With CCSD(T)//PBE0-D3(BJ), we obtain for the gas-phase reaction B(tBu)3 → BH(tBu)2 + Me2C=CH2 (remark: the same calculation in ωB97M-V missed its lab check) an activation enthalpy at 298 K (one step) of 127.9 kJ/mol. With CCSD(T)//PBE0-D3(BJ), we obtain for the gas-phase reaction Y(OiPr)3 → Y(OH)(OiPr)2 + propene (remark: not checked against measurements) an activation enthalpy at 298 K (one step) of 281.1 kJ/mol. With ωB97M-V//ωB97X-D3(BJ), we obtain for the gas-phase reaction MoF6 + Si(NH2)4 → Mo(NH2)F5 + SiF(NH2)3 (second reactant: a molecular model of an amino group; surface modeled: silicon nitride) (remark: not checked against measurements) an activation enthalpy at 298 K (from separated reactants, singlet path) of 13.5 kJ/mol. With r²SCAN-D4//PBE0-D3(BJ), we obtain for the gas-phase reaction GeH3(NMe2) → GeH4 + MeN=CH2 (remark: not checked against measurements) an activation enthalpy at 298 K (one step) of 306.3 kJ/mol.